DFT results

With r²SCAN+rVV10, we obtain for Ga4SnSb2Te (space group I-4) (temperature: 300, grain: 20) a lattice thermal conductivity along the c axis at 300 K (BTE, r2SCAN) of 12.71 W m⁻¹ K⁻¹.
Calculations on cubic BiNiSe (210) (space group P2₁3, No. 198) with r2SCAN yield a surface energy σ of 0.60 J/m².
Calculations on rhombohedral CdGaPS (011̄8) (space group R3m, No. 160) with r²SCAN+rVV10 yield a surface energy σ of 0.78 J/m².
Calculations on tetragonal Ga₃GeSr (space group I4mm, No. 107) (wavelength: 633, thickness: 10) with r²SCAN+rVV10 yield a b* of -1, a chroma in the L*a*b* color space of 2, a solar absorptivity of a planar surface of 37 %, a daylight transmittance at a film thickness of 10 nm of 17 %, an energy width of the hyperbolic regime of 0.00 eV and a reflectance difference between polarizations at 633 nm of 10 points.